Simulation summary

When Sc2GeTe (#166) (temperature: 300, mass of: Te, mass: 54.0) is calculated with Boltzmann equation in r²SCAN, with Te's mass set to 54 (remark: without scattering by electrons; metallic, and in good metals electrons carry most of the heat; the lattice part leaves out scattering by electrons, so may be too high), the r2SCAN Boltzmann-transport lattice thermal conductivity κ_lat at room temperature, averaged over x, y and z, with the mass of one element artificially changed is 17.00 W/(m K), the r2SCAN Boltzmann-transport lattice thermal conductivity κl along the best-conducting direction at room temperature after mass substitution on one element is 17.93 W/(m K), the κ_lat along the lowest-conductivity axis (T = 300 K, BTE, r²SCAN, mass of one atomic species changed) is 15.13 W/(m K), the r2SCAN-BTE phonon thermal conductivity anisotropy factor (highest/lowest direction) at room temperature after changing the atomic mass of one element is 1.18, the orientationally averaged lattice thermal conductivity κl at room temperature with monoisotopic elements and mass substitution on one species (Peierls–Boltzmann equation, r2SCAN) is 18.25 W/(m K) and the r2SCAN phonon thermal conductivity in the a direction at room temperature from Boltzmann transport theory with one element's mass artificially altered is 17.93 W/(m K).

We ran DFT-r2SCAN on lutetium arsenate (#141) and found that its optical permittivity ε_opt is 3.42, its frequency of the lowest-lying optic mode at the zone centre is 97 cm-1 and its maximum phonon frequency ω_max at Γ (with NAC) is 937 cm-1.

We ran DFT-r2SCAN on LuSn2 (#63) and found that its K0 is 66 GPa.

We ran Boltzmann equation in r²SCAN on orthorhombic strontium zirconate (#62) and found that its wave-like tunneling fraction of the lattice thermal conductivity at room temperature from the Boltzmann transport equation with r2SCAN is 15.31 %, its κL,max/κL,min at room temperature (r2SCAN, BTE) is 1.06, its r2SCAN phonon thermal conductivity κph in the direction of poorest heat conduction at room temperature is 3.70 W/(m K), its average phonon linewidth-to-frequency ratio at room temperature from the Boltzmann transport equation with r2SCAN is 3.16 % and its isotropic average of the lattice thermal conductivity tensor at room temperature (Boltzmann transport, r2SCAN meta-GGA) is 3.81 W/(m K). When it is measured, the thermal conductivity is 0.0226 W/(cm K) (ceramic, 298.2 K, 88% dense).

We ran DFT-r2SCAN on Hf2InN (#194) and found that its phonon mean free path at which the normalized cumulative κL reaches 0.5 (BTE with r2SCAN, T = 300 K) is 41.6 nm, its r2SCAN BTE 4ph share of heat-carrying phonon scattering at room temperature is 13.1 % and its r2SCAN gain in phonon thermal conductivity at room temperature with all elements monoisotopic is 5.65 %.

We ran r²SCANh, of the electrons alone, at long wavelengths on ilmenite silver antimonate (#148) and found that its birefringence is 0.044 and its RI is 1.998.

When CaCu3Zn2 (#65) is calculated with DFT-r2SCAN, the crystal density is 6.41 g/cm3, the energy relative to competing phases is 0 meV/atom, the crystal binding energy relative to isolated atoms is 2.99 eV per atom and the Fermi-level density of states is 0.43 per eV per atom.

We ran PBEsol, with HSE06's band energies on GaSnO3 (#162) and found that its share of electron resistivity from LA and TA phonon scattering (nearest 5%) is 5 %, its τm (electrons) is 32 fs, its mobility of electrons along the most favourable axis, calculated with full matrix elements is 210 cm²/(V s), its magnitude of the Seebeck coefficient at an electron concentration of 10¹⁸ cm⁻³ in that model is 280 μV/K, its DOS effective mass m*d of electrons with HSE06 band energies is 0.27 m0 and its μe ⊥ c (tetragonal, trigonal or hexagonal) is 210 cm²/(V s).

We ran DFT-r2SCAN on Li7W5O16 (#8) and found that its crystal density is 6.82 g/cm3, its energy relative to competing phases is 88 meV/atom and its crystal binding energy relative to isolated atoms is 5.70 eV per atom.

We ran r²SCAN+rVV10 on Ni2MnGa (#139) and found that its site magnetic moment (max.) is 3.60 μB, its magnetisation μ0M is 1.16 T, its absolute DOS spin polarization at EF is 2 % and its magnetic energy difference ΔE = E_other − EFM (lowest-energy other order) is 60 meV per magnetic atom. When Ni2MnGa (Heusler, Fm-3m) is measured, the saturation magnetisation is 0.603 T (290 K). When Ni2MnGa (L2_1, Fm-3m) is measured, the ordered moment is 2.74 μB (for Mn, extrapolated to 0 K, polarised neutron scattering).

When Ti3Ru (Immm) is calculated with r²SCAN, from the Fermi surface, the direction-averaged plasma frequency is 3.94 eV.

When KDyTe2 (R-3m) is calculated with DFT-r2SCAN, the mean atomic volume is 35.5 Å3/atom.